Calculated properties

1. orthorhombic GaIn₄P₄Sb (#44): GFN1-xTB (tight binding) volume 26.8 Å³ per atom
2. orthorhombic RhW (#51), +2.4% (010) biaxial strain, out-of-plane dimension fixed: DFT (PBEsol) (remark: without LO-TO splitting) highest phonon wavenumber at q = 0 (without LO–TO splitting) 190 1/cm
3. MgAg2SiSe4 (Pmn21): AM05 calculated bandgap energy 0.92 eV
4. orthorhombic Ga₃TiV₂ (#65), +2.4% strain applied along the [010] axis: hybrid DFT (HSE06) softest optical mode frequency at q = 0 (negative if unstable) 174.2 1/cm
5. trigonal CuS₂Sc (#156): HISS+SOC softest optical mode frequency at q = 0 (negative if unstable) 91.43 1/cm
6. tetragonal AuCaZn₃ (#107): SOGGA11 N(E) within ~0.2 eV of EF 0.487 states/eV per atom
7. La2CuLiSi2 (Amm2): BEEF-vdW volume 22.3 Å³ per atom
8. trigonal HfPtS₆V (#156): DFT (r2SCAN) maximum site-projected spin moment 1.319 Bohr magnetons